| crystal | space group | system | functional | ionization energy [eV] |
|---|---|---|---|---|
| theta-Al2O3(100) surface | - | - | DFT-r2SCAN | 7.1 |
| TcTe2O6(101) surface | P-421m | - | DFT-r2SCAN | 5.5 |
| TiGeO3(0001) surface | R-3 | - | DFT-r2SCAN | 5.7 |
| calcium manganese beryllium phosphide CaMnBeP2 | P21/c | (102) slab | DFT-r2SCAN | 3.9 |
| Sr2RhO5 | Pna21 | (010) surface | DFT-r2SCAN | 4.3 |